1. sodium lithium chloride (NaLi<sub>2</sub>Cl<sub>3</sub>) (Cmc2<sub>1</sub>): PBEsol calculated band gap 5.12 eV